1. PtZrS4 (P2/m, No. 10), uniaxial strain ε = +1.5% along [010]: vdW-DF-C09 (remark: doubtful: it includes the strain energy of another functional's geometry) energy relative to the unstrained cell 2.279 meV/atom
2. YScO3 (yttrium orthoscandate) (P63/mmc, No. 194), (0001) biaxial strain, ε = +3%: PET-OMat-S+D3(BJ) (machine-learned potential) energy relative to the unstrained cell 19.35 meV/atom, mean in-plane stress, positive in tension 7.236 GPa
3. wurtzite InSb (P63mc), +3.6% biaxial strain in the (11-20) plane: PET-OMAD-S+D3(BJ) (machine-learned potential) energy relative to the unstrained cell 20.53 meV/atom, mean in-plane stress, positive in tension 2.704 GPa
4. ZnCd3Te4 (Cm, No. 8), (001) biaxial strain, ε = -3%: bond-order (force field) energy relative to the unstrained cell 12.12 meV/atom, mean in-plane stress, positive in tension -2.019 GPa
5. SnCO4 (I-4, No. 82), under biaxial strain of +2.4% in the (001) plane, other dimensions fixed: PBE energy relative to the unstrained cell 3.196 meV/atom, mean in-plane stress, positive in tension 2.025 GPa
6. Mo3WN2 (Imm2, No. 44), (001) biaxial strain, ε = +3%: PET-OMat-S (machine-learned potential) energy relative to the unstrained cell 30.26 meV/atom, mean in-plane stress, positive in tension 10.75 GPa
7. Al3In2As5 (R3m, No. 160), under biaxial strain of -4.5% in the (0001) plane, other dimensions fixed: PET-OMat-S+D3(BJ) (machine-learned potential) energy relative to the unstrained cell 53.63 meV/atom, mean in-plane stress, positive in tension -8.392 GPa
8. VOCl (vanadium oxymonochloride), nanosheet, strained -1% along both in-plane axes: SevenNet-l3i5 (machine-learned potential) energy relative to the unstrained cell 1.706 meV/atom, mean in-plane stress, positive in tension -1.277 N/m
9. Al3GaN4 (R-3m, No. 166), (11-20) biaxial strain, ε = +1.5%: PBE energy relative to the unstrained cell 7.160 meV/atom, mean in-plane stress, positive in tension 8.677 GPa
10. cubic strontium difluoride (Fm-3m, No. 225), (110) biaxial strain, ε = -1.2%: MACE-MPA-0 (machine-learned potential) energy relative to the unstrained cell 1.826 meV/atom, mean in-plane stress, positive in tension -1.461 GPa
11. Ga2In2SeTe3 (Fmm2, No. 42), (001) biaxial strain, ε = +1.2%: PBE energy relative to the unstrained cell 1.226 meV/atom, mean in-plane stress, positive in tension 0.576 GPa
12. ZnK4CSe (R3m, No. 160), under biaxial strain of -3% in the (0001) plane, other dimensions fixed: PBE energy relative to the unstrained cell 7.713 meV/atom, mean in-plane stress, positive in tension -1.389 GPa